Calculated properties

SevenNet-l3i5 (machine-learned potential) predicts that CeTeCl (P4/nmm) has a lowest optical phonon frequency at Γ (imaginary shown as negative) of 46.42 1/cm.